Calculations on Ba4SSe3 in R-3m (on the lattice of Pb4SSe3) with r2SCAN (remark: without LO-TO splitting) yield a highest phonon wavenumber at q = 0 (without LO–TO splitting) of 267 cm⁻¹.
With PBE0, we obtain for SbAsN2O2 in P1 a calculated E_gap of 4.0 eV.
Calculations on Bi6Pt5Ca in R32 with r2SCAN (remark: doubtful: the cell and its end members may not have kept one structure) yield a mixing enthalpy with respect to P63/mmc CaBi and P63/mmc PtBi of 16.06 meV per atom.
With optB86b-vdW, we obtain for PbCa2Sb2 in Immm a cell volume per atom of 30 Å³ per atom.
With HSE06, we obtain for NbCo2Sn in Fm-3m a net magnetization of 0.7 μ_B/atom. In the lab, it shows a saturation moment per atom of 0.13 μB (L2_1).
With LDA (VWN), we obtain for Mg6AuZn in I4/mmm a density of states within about 0.2 eV of the Fermi energy of 0.376 states/eV per atom.
Calculations on C40 chromium disilicide in P6_222 (-1% biaxial strain in the (0001) plane) with PBEsol yield an energy relative to the unstrained structure of 3.456 meV per atom and a mean in-plane normal stress in the tension-positive convention of -4.776 GPa.
Calculations on Al3Ga2As3Sb2 in Imm2 with r2SCAN (remark: without LO-TO splitting) yield a highest phonon wavenumber at q = 0 (without LO–TO splitting) of 369 cm⁻¹.